crystal  symmetry  case  theory  remark  result
gas-phase reaction HfCp2Me2 + H2O → HfCpMe2(OH) + CpH  -  -  r2SCAN-D4//PBE0-D3(BJ)  not checked against measurements  reaction enthalpy at 298 K 12.6 kJ/mol
amorphous InGaZnO4 generated with a cooling rate of 270 K/ps  -  O atom (bonded to 2 In and 1 Ga; 2.83 Å from the defect) at interstitial H (charge -1; as H on metal; nearest metals Zn at 1.7 Å, In at 1.8 Å, Zn at 2.9 Å, Ga at 3.2 Å and In at 3.4 Å)  r²SCAN  such values missed their lab check; a learned potential made the glass; usually not the lowest form at this charge; includes a lasting rearrangement of the glass  quadrupole coupling C_Q of ¹⁷O 4.53 MHz; field-gradient asymmetry η 0.42
self-trapped holes (a peroxide at charge +2) in amorphous Ga-Zn oxide (Ga:Zn = 1:1)  -  on atoms within a few Å of an O site at the top of the valence band, originally bonded to Zn at 1.91 Å, Zn at 1.99 Å, Zn at 2.02 Å, Zn at 2.05 Å  HSE06 (relaxed in HSE06)  a learned potential made the glass; not checked against measurements, and a related check on crystals missed; one site in one model  effective correlation energy U -0.46 eV
Si substitutional at the In site of freestanding single-layer InSe  -  -  rev-vdW-DF2  -  most stable charge with Fermi level in mid gap 1 e
acetic acid adsorbed on Mo(110), with half a layer of O in threefold hollows (2×1)  -  coverage 0.89 × 10¹⁴ cm⁻², molecular state  r2SCAN+rVV10  -  deformation energy of the surface 0.15 eV; deformation energy of the adsorbate 0.34 eV; interaction energy of the deformed adsorbate and surface -1.97 eV; nonlocal dispersion term of the adsorption energy -0.35 eV
GeSi3  #115  substitutional Br impurity at the Ge site, ordered alloy  HSE  -  distance from the Br atom to its nearest neighbour, Si (charge +2) 2.57 Å; displacement of the Br atom from the lattice site (charge +2) 0.15 Å; distance from the Br atom to its nearest neighbour, Si (charge +1) 2.57 Å; displacement of the Br atom from the lattice site (charge +1) 0.17 Å; distance from the Br atom to its nearest neighbour, Si (charge 0) 2.54 Å; displacement of the Br atom from the lattice site (charge 0) 0.48 Å
isolated neutral He–Be diatomic system  -  different orbitals for different spins, lowest state found  scalar-relativistic Hartree-Fock  unlike r2SCAN's  net number of unpaired spins (0.45 Å apart) 2; net number of unpaired spins (0.5 Å apart) 2; net number of unpaired spins (1 Å apart) 2; net number of unpaired spins (1.1 Å apart) 2; net number of unpaired spins (1.2 Å apart) 2
polar orthorhombic (space group No. 29) Hf0.5Zr0.5O2 co-substituted with La (12.5% of cation sites) and Ce (6.25% of cation sites) plus compensating O-site vacancies (3.12% of O sites)  -  zero pressure, one Hf13Zr13La4Ce2O62 SQS  HSE  not checked against measurements; the polar phase is strongly distorted  Hill bulk modulus 192 GPa; Hill shear modulus 87 GPa
SiF3N(CH3)2(ads) on the mixed Mo–Si termination of tetragonal MoSi2(110)  -  -  rev-vdW-DF2  this method missed its lab check  adsorption energy (negative if bound) -0.73 eV; formation energy (against CH4(g), NH3(g), SiH4(g), HF(g) and H2(g)) -3.31 eV
gaseous bis(tert-butylimido)bis(dimethylamido)molybdenum (Mo(NtBu)2(NMe2)2)  -  C atom (bonded to 3 H and N; one of 4 alike), isolated molecular species  PBEsol ΔSCF on r2SCAN+rVV10 geometries  its lab check passed, but lacked some of these elements  core-level C 1s binding energy (from the vacuum level, calibrated to one measured line) 290.74 eV; core-level C 1s binding-energy shift (relative to C bonded to 4 H in gaseous CH4) -0.10 eV
rutile TiO2  -  (110) film clamped to the lattice of SnO2, space group Ima2, the ideal rutile cell's axes a ≤ b  PBEsol on r2SCAN+rVV10 geometries  this method missed its lab check  optical permittivity along a 6.92; optical permittivity along b 6.92; optical permittivity along c 7.01
IrCl3/Ir(111)  -  -  rev-vdW-DF2  -  shortest bond from adsorbate Ir to surface Ir 2.55 Å; shortest bond from adsorbate Cl to surface Ir 2.36 Å; longest Ir-Cl bond length within the adsorbate 2.33 Å
C49 ZrSi2  -  after r2SCAN structural relaxation, unit cell with c < a < b  r2SCAN + Boltzmann transport with a constant mean free path  not checked against measurements  transverse orbital magnetoresistance Δρ/ρ (averaged over three axes, with field times mean free path at 100 T nm) 1.6 %; transverse orbital magnetoresistance Δρ/ρ (averaged over three axes, with field times mean free path at 1000 T nm) 49 %; longitudinal orbital magnetoresistance Δρ/ρ (averaged over three axes, with field times mean free path at 100 T nm) 0.92 %; longitudinal orbital magnetoresistance Δρ/ρ (averaged over three axes, with field times mean free path at 1000 T nm) 28 %
gaseous MnMe(CO)  -  name: carbonyl(methyl)manganese  B2GP-PLYP-D3(BJ)//ωB97X-D3(BJ)  not checked against measurements; spin-contaminated  anion vertical detachment energy 0.59 eV
amorphous SiO2 with 4.1 OH per nm²  -  etch step (*O)2Si(OH)2 + HCl(g) → (*O)SiCl(OH)2 + *OH (HCl breaking the Si-O back bond), at a site where one Si atom starts bonded to O at 1.60, O at 1.63, O at 1.64, O at 1.64 Å, 1.45 nm² cell  RPBE//r2SCAN+rVV10  not checked against measurements; one patch of a glass that a learned potential made; one site of one small amorphous model; the surface is metastable, as it has a lower form  adsorption energy before reaction (negative if bound) 0.14 eV; reaction energy (from the separated reactants to the product) -0.02 eV; reaction energy (from the separated reactants to the product, at the best site found) 0.40 eV
diffusion of the interstitial H along the Σ7 (321)[-111] symmetric tilt grain boundary in diamond-cubic Si  -  Q = -1  DD-PBE0  not checked against measurements; no finite-size charge correction  migration barrier (along [-111]) 0.92 eV; migration barrier (along [1-45]) 0.92 eV; migration barrier in the easiest direction minus the bulk's 0.50 eV